Simulation summary

CdS₄Sr₂Zn (#121) by DFT-r2SCAN → vertical energy gap from the conduction band edge to the next band up 1.24 eV, smallest energy separation to the next band among states near the valence band maximum 0.00 eV, minimum eigenvalue of the hole effective-mass tensor 1.82 m₀, hole effective mass in the heaviest direction 1.89 m₀, magnitude of the exchange splitting of the valence band edge 0.00 eV, splitting between the top two valence bands at the VBM 0.00 eV